First-principles data

formula, symmetry, functional, remark, result
anti-Ruddlesden-Popper Sr4Sb2O, I4/mmm, r2SCAN+rVV10, -, ΔEf -1.84 eV/atom
Mg3ZnO4, Pm-3m, DD-RSH-CAM with spin-orbit coupling, -, calculated lowest direct band-to-band transition energy minus band gap in DD-RSH-CAM 0.83 eV
Sr2NiSi (strontium nickel silicide), P2_1/m, DFT (r2SCAN), -, atomic volume 27.0 Å3/atom
Sc5Pt3 intermetallic, P6_3/mcm, r2SCAN+rVV10, -, ΔEf -1.07 eV/atom
LiSiS2, P2/m, ensemble Monte Carlo (on r2SCAN's valleys corrected by HSE06), with couplings borrowed from higher states, drift velocity of electrons in an electric field of 100 kV/cm 1.37 10⁷ cm/s
LiGe2N3, Cmc2_1, hybrid DFT (HSE06), -, "lattice thermal conductivity along the a axis at 300 K from the Boltzmann transport equation with HSE06 37.64 W/(m·K); b-axis lattice thermal conductivity at 300 K (HSE06, phonon BTE) 50.04 W/(m·K); component of the lattice thermal conductivity tensor along c at 300 K (DFT-HSE06, BTE) 56.73 W/(m·K); phonon mean free path at which the normalized cumulative κL reaches 0.5 (BTE with HSE06, T = 300 K) 171.0 nm; directionally averaged lattice thermal conductivity κL of the isotopically pure crystal at 300 K from the HSE06 phonon BTE 53.74 W/(m·K); proportion of heat-carrying phonon scattering due to 4-phonon interactions at 300 K (Peierls-Boltzmann equation, HSE06 hybrid functional) 2.5 %"
Cu3Mo2O9 (copper molybdenum oxide), P-1, "harmonic phonons (r2SCAN+U, with PBEsol+U's Born charges)", -, RMS displacement of Cu along one axis at 298 K (r2SCAN+U) 0.101 Å; average vibrational frequency of Cu atoms (r2SCAN+U) 201 cm⁻¹; lowest phonon frequency among zone-center optical and cell-doubling modes (r2SCAN+U) 41 cm⁻¹
MnPdSeO6, P-31c, r2SCAN+U, -, site magnetic moment (max.) 4.25 Bohr magnetons; Js 0.00 T; energetic preference for ferromagnetism over the lowest-lying alternative ordering -10 meV per magnetic atom